Simulation summary

gas-phase dissociative ionization e⁻ + Ta(NtBu)(NMe2)2 → Ta(NMe2)2 + NtBu⁺ (rearranged) + 2 e⁻
functional: ωB97M-V//ωB97X-D3(BJ)
remark: not checked against measurements
thermochemical threshold at 0 K: 11.82 eV

the reaction Ru(acac)2(CO)2* → Ru(acac)(CO)2* + acac* on Al-terminated RuAl(100), acac: acetylacetonate
functional: RPBE//rev-vdW-DF2
remark: this method puts whole depositions too far uphill
ΔE$_{r}$ (each adsorbed species calculated separately): -2.31 eV

clean TiN(100), N atom (bonded to 2 C and Hf, and to Ti of the surface; N-C 1.46 Å, N-Hf 2.10 Å, N-surface Ti 2.39 Å) of intact adsorbed Hf(NMe2)4, adsorbate coverage of 0.86 per nm²
functional: PBEsol ΔSCF on r2SCAN+rVV10 geometries
remark: not checked against measurements; the hole is probably overscreened in this small cell
ΔBE(N 1s) vs. N bonded to 2 C and Hf in Hf(NMe2)4(g) after adding Φ of the adsorbate-free surface: -0.66 eV

AlN (wurtzite), In content 8.33% of all cation sites, adjacent basal planes filled in turn by In, stress-free conditions, Al$_{44}$In$_{4}$N$_{48}$ computational cell, 48 formula units reversing polarization by the lowest-barrier unconstrained path located
functional: HSE06 on r2SCAN+rVV10 geometries
calculated energy band gap (at the transition state): 4.32 eV

W(NtBu)2(NMe2)2 adsorbed on amorphous Si3N4 with 4.3 NH2 and 4.3 NH per nm², molecular adsorbate, areal density 0.43 nm⁻²
functional: rev-vdW-DF2//r2SCAN+rVV10
remark: not checked against measurements; partly dissociated, with a bond stretched by over 18%; one small patch, and a learned potential made the glass; the surface is metastable, as it has a lower form; a bond of the surface opens
ΔE$_{ads}$ (negative means binding): -1.15 eV

an interstitial O2 molecule in amorphous In-Ga-Zn oxide (In:Ga:Zn = 1:2:1), at a site beside a void where it rests at charge 0 as a triplet O2 molecule, with O bonded to no metal, and O bonded to no metal, Fermi level at the conduction band minimum, against O2 gas
functional: HISS
remark: a learned potential made the glass; not checked against measurements, and a related check on crystals missed; without dispersion; one site in one model
energy required to form the defect in charge state 0: 0.74 eV
energy required to form the defect in charge state -1: -0.43 eV

MgO in Fm-3m, interstitial Pt
functional: r²SCAN
net atomic charge of Pt from Bader analysis, defect charge state +2: 0.45 e
net atomic charge of Pt from Bader analysis, defect charge state +1: -0.06 e
net atomic charge of Pt from Bader analysis, defect charge state 0: -0.55 e

the gas-phase reaction Al(CH3CH(CH2)CH3)2(CH3) → Al(CH3CH(CH2)CH3)(CH3)2 + CH3CHCH2
functional: r2SCAN+rVV10//PBE0-D3(BJ)
remark: the same calculation in ωB97M-V missed its lab check on main-group barriers
activation enthalpy at 298 K (one step): 126.5 kJ mol⁻¹